Formula; Space group; Theory; Remark; Alloy formation enthalpy from the P2/c parent compounds KMgAuSe₂ and KZnAuSe₂ [meV atom⁻¹]
K2MgZnAu2Se4; C222; r2SCAN; doubtful: the cell and its end members may not have kept one structure; 3.913